formula  symmetry  system  theory  remark  result
the aqueous cleavage of the Ge-N bond of GeF3-NHGe(OH)3 (a cluster model of the oxidised surface of a nitride of Ge) by HCl  -  3 further explicit waters, etchant at 1 mol/L, its parts already together, associative path  ωB97M-V/SMD//B3LYP-D4  this method missed its lab check; no saddle was found, so a constrained structure stands in for it  Gibbs energy at 25 °C of the fifth transition state, in which the germanium–nitrogen bond breaks, measured from the separate reactants -20.4 kJ mol⁻¹
hydroxylated MgO(111), with 13.1 bridging OH per nm²  -  reaction O-H* + TiCl4 → O-TiCl3* + HCl (first ligand exchange), 0.91 nm² cell  r²SCAN+rVV10  the saddle may be that of another motion  ΔZPE of the activation barrier (from an intermediate) 0.01 eV; zero-point correction to ETS, with the separated reactants as the zero of energy 0.00 eV
HO₂⁻ cleavage of the Si–N bond in Si(NH₂)F₂–NHSiH₃ (Si3N4 cluster model) in aqueous solution, without O–O bond scission  -  with 3 extra explicit water molecules and 1 M etchant, via an associative route  r²SCAN-D4/SMD//B3LYP-D4  this method missed its lab check  Gibbs free energy of the reactant complex relative to the separated reactants at 25 °C 9.5 kJ mol⁻¹; ΔG of TS1 for Si-O bond formation at 25 °C with respect to the separate reactants 27.1 kJ mol⁻¹; Gibbs free energy of the first intermediate (adduct) relative to the separated reactants at 25 °C -26.9 kJ mol⁻¹; ΔG of TS2 vs. separated reactants (H transfer, 25 °C) -16.0 kJ mol⁻¹; second-intermediate free energy referenced to the free reactants (adduct, 25 °C) -20.8 kJ mol⁻¹; Gibbs free energy of the third transition state (Si–O bond formation with 2 H transfers) relative to the separated reactants at 25 °C -2.3 kJ mol⁻¹
bare ZrN(100) surface  -  ordered monolayer of the thiol C8H18S (R-SH → RS* + ½ H2, R = octyl), 3.82 × 10¹⁴ molecules/cm², 2 per cell  r²SCAN+rVV10 on rev-vdW-DF2 geometries  not checked against measurements  reaction energy per molecule relative to the uncoated surface and gas-phase molecules (negative = favorable) -2.73 eV; bare-surface work function Φ0 2.29 eV
β-N₄Si₃  -  aluminum incorporated on the silicon sublattice adjacent to titanium incorporated on the silicon sublattice (Al_Si–Ti_Si), charge 0, spin 1/2, about C1 symmetry, nucleus: Si with 4 N at 1.72 to 1.77 Å, 1.77 Å from the atom with the most spin, the higher in isotropic coupling's size of 2 such  HSE  the isotropic part lacks core polarization  ²⁹Si A-tensor principal component of least magnitude 25.0 MHz; intermediate-magnitude principal value of the ²⁹Si hyperfine tensor 25.3 MHz; largest-magnitude principal value of the ²⁹Si hyperfine tensor 25.6 MHz
aqueous cleavage of the Si-O bond of Si(CH3)2-O in the ring Si(CH3)2O(SiH2O)3 (a cluster model of a low-k organosilicate) by water (helped by H3PO4)  -  direct reaction in 1 M etchant without forming an adduct, 3 extra explicit solvent waters  ωB97M-V/SMD//B3LYP-D4  this method missed its lab check; the change with temperature is unreliable  ΔG‡ at 80 °C (maximum rise in G from the reactants or any prior minimum) 115.3 kJ mol⁻¹; per-bond log10 TST rate (rate in s⁻¹) for 1 M etchant at T = 80 °C -4.2; ΔG‡ at 160 °C (maximum rise in G from the reactants or any prior minimum) 131.2 kJ mol⁻¹; per-bond log10 TST rate (rate in s⁻¹) for 1 M etchant at T = 160 °C -2.9
O vacancy near the interface of SiO2 on Si3N4 (model 2)  -  layer: amorphous SiO₂, distance from interface 1: 4.2 Å, bonded atoms: 2 Si  TASK  one site in one model; the same calculation in HSE06 missed its lab check  effective electron correlation energy, U_eff, of the defect in charge state +1 -3.57 eV
V_O–H complex near the a-HfO₂/a-SiO₂ interface  -  2.7 Å into the a-HfO₂ from interface 1  r²SCAN  one site in one model; a metastable level in HSE06; the glass itself may hold the carrier; the same calculation in HSE06 missed its lab check  thermodynamic charge-state transition energy (+1/0) measured from the valence band top of amorphous HfO₂ 4.25 eV
ordered Hf₀.₅Zr₀.₅O₂  Pc  tantalum incorporated on the hafnium sublattice adjacent to yttrium incorporated on the zirconium sublattice (Ta_Hf–Y_Zr), ordered alloy, lowest-energy configuration for each charge state  HSE  not checked against measurements  (0/-1) level relative to the valence band maximum 4.79 eV; pressure coefficient of the (0/-1) charge transition level with respect to the valence band edge 12 meV/GPa; d[EC − ε(0/-1)]/dP -1 meV/GPa
reaction Co(Me-amd)2* → Co(CH3NC(CH3)NCH2)(Me-amd)* + H* on Co/Si-terminated CoSi(100) precovered with 14.1 Si per nm²  -  1.56 nm² cell, Me-amd: N,N'-dimethylacetamidinate  r²SCAN+rVV10//rev-vdW-DF2  the same calculation in rev-vdW-DF2 missed its lab check on clean surfaces' barriers; the surface itself rearranges; the clean surface was searched harder than the layer; the slab's lower magnetic state isn't used; may be bound too weakly, as this method favours another spin; it binds differently on the clean surface  transition-state energy relative to that on the clean surface, both referenced to the gas phase 1.91 eV
α-cristobalite SiO2(101) with 4.9 single silanols per nm²  -  reaction O-Zr(NMe2)3* + NH2 → O-Zr(NMe2)2(NMeCH2)* + NH3 (hydrogen abstraction by a radical; following O-H* + Zr(NMe2)4 → O-Zr(NMe2)3* + HNMe2; the grafted Zr is bonded to one O and one OH of the surface), 1.63 nm² cell  HSE06-D3(BJ)//r²SCAN+rVV10  not checked against measurements; a lower path may exist; depends on whether the radical takes a hydrogen bond; the starting surface has a lower form  Ea (relative to the adsorbed state) 0.04 eV; apparent activation energy (TS relative to the separated reactants) -0.04 eV; reverse barrier height with respect to the products in their adsorbed state 1.09 eV; overall energy barrier including desorption (largest rise from any state to a later one) 0.14 eV
a-In–Ga–Zn–O with cation ratio In:Ga:Zn = 1:4:1  -  Ga atom (bonded to 5 O at 1.81 to 2.04 Å), quenched structure 8, no defects  HSE06 on r²SCAN geometries  such values missed their lab check; a learned potential made the glass  ⁷¹Ga quadrupolar coupling constant C_Q 22.8 MHz
HI* on RuAl(100) (Al-terminated) with 5.6 I per nm² pre-adsorbed  -  in-plane cell area 1.07 nm²  rev-vdW-DF2  this method missed its lab check on clean surfaces; an adsorbed state may be short-lived  adsorption energy (negative values indicate binding) -0.49 eV
bulk GaSb (F-43m) in which Cd substitutes for 6.25% of the Ga (N_Cd = 1.1×10²¹ cm⁻³)  -  ordered neutral dopants, r2SCAN+rVV10 lattice parameters of the pristine host, spin-orbit coupling neglected  TASK on r²SCAN geometries  the same calculation in HSE06 missed its lab check  calculated shift in band-gap energy when the undoped host is given as many holes, balanced by a uniform negative background charge 0.002 eV; absorption-edge upshift ΔE (undoped host + jellium, same hole concentration p) 0.732 eV; hole optical mass in the jellium-doped pure host at equal carrier density 0.336 m_e; bare plasma frequency ωp of the pristine host at equal hole density in a uniform neutralising background 2.12 eV
N penetration into RhAl(110) (Al/Rh termination)  -  θ_N = 1.3 atoms/nm², lowest surface minimum → lowest subsurface minimum ≤ 2.15 Å deep  RPBE on rescaled rev-vdW-DF2 geometries  not checked against measurements  overall activation barrier Ea (not ZPE-corrected) 1.84 eV
HiPr-amd adsorbed on Ni/Si-terminated NiSi(010) (axes b < a < c)  -  HiPr-amd: N,N'-diisopropylacetamidine  rev-vdW-DF2  -  ΔE_ZPE upon adsorption 0.03 eV; net charge of the adsorbed species by Bader analysis -1.25 e; ΔΦ (after minus before adsorption) at one adsorbate per 1.73 nm² -0.88 eV; highest-frequency harmonic mode of the adsorbate 3324 cm^-1
zinc-blende GaAs  F-43m  Mg on Ga's site next to a vacancy of As, charge 0, atom: Ga with 3 As at 2.53 to 2.54 Å and 1 Mg at 3.15 Å, 2.0 Å from the defect  PBEsol ΔSCF on r²SCAN geometries  such values missed their lab check, which had only other elements; one k-point can split like atoms by about 0.3 eV  Ga 2p core-electron binding energy shift (ΔCEBE) relative to the pristine lattice -0.26 eV
SiF2 adsorbed on Pt(111)  -  -  rev-vdW-DF2  this method missed its lab check on binding energies  ΔG_ads (harmonic approximation, 200 °C, 10 Pa) -2.00 eV; ΔG_ads (harmonic approximation, 300 °C, 10 Pa) -1.74 eV; ΔG_ads (harmonic approximation, 400 °C, 10 Pa) -1.49 eV
Hf₀.₅Zr₀.₅O₂, polar orthorhombic Pca21 structure, O sublattice 3.12% vacant with no charge compensation  -  (111)-oriented film at 0% epitaxial strain, biaxial, one Hf₁₆Zr₁₆O₆₂ special quasirandom structure, uniform switching through the t-phase  GGA-PBEsol  not checked against measurements  energy barrier to polarisation reversal, ΔEb 63.5 meV per formula unit; reaction energy of polarization switching, E_final − E_initial, without dopant rearrangement 0.8 meV per formula unit; ferroelectric polarization Ps along c, half of the total reversal 2P_s 56.5 μC cm⁻²
the aqueous cleavage of the Si-O bond of Si(CH3)F2-OSiH3 (a cluster model of a low-k organosilicate) by HF  -  3 further explicit waters, etchant at 1 mol/L, associative path  LC-ωPBE-D3(BJ)/SMD//B3LYP-D4  this method missed its lab check; the change with temperature is unreliable  per-bond log10 TST rate (rate in s⁻¹) for 1 M etchant at T = 80 °C 3.3
Ni₂Si (amorphous)  -  melt-and-quench model, FM starting guess for the moments  GGA-PBEsol  a learned potential made the glass  shortest Si–Si nearest-neighbor distance 2.41 Å; shortest Si–Ni nearest-neighbor distance 2.15 Å; shortest Ni–Ni nearest-neighbor distance 2.32 Å
m-HfO₂  -  carbon incorporated on the oxygen sublattice adjacent to magnesium incorporated on the hafnium sublattice (C_O–Mg_Hf), charge -1, spin 1/2, on the O site with 3 Hf at a mean 2.08 Å, about C1 symmetry, nucleus: Hf with 6 O at 1.98 to 2.32 Å and 1 C at 2.47 Å, 2.47 Å from the atom with the most spin  DD-PBE0 on HSE06 geometries  this charge is never the stable one  spin-up minus spin-down electron count in the atom's Voronoi cell 0.056 electrons
Ge(100) slab with S surface coverage of 3.1 atoms per square nanometre, built from the bare p(2×2) surface with buckled dimers  -  reaction H2S(g) → S(surface) + H2(g), surface area of 1.28 nm² per cell  (RPA+rSE)@PBEsol//r²SCAN+rVV10  r2SCAN+rVV10 missed its lab check on metals; a rebuilt layer, which a real surface needn't reach  mean reaction energy between zero coverage and this coverage -1.09 eV
adsorbed Zn cluster of size n = 5 on Co(0001)  -  most stable isomer lying flat on the surface  RPBE  -  shortest intracluster Zn–Zn distance 2.65 Å; d_min(Co_surf) 2.47 Å; net atomic charge summed over the cluster, Bader method 0.42 e; total Hirshfeld spin moment of the cluster 0.1 μB; cluster–support adhesion energy, E_adh (gas-phase cluster fixed in the adsorbed geometry as reference, positive for binding) 5.24 eV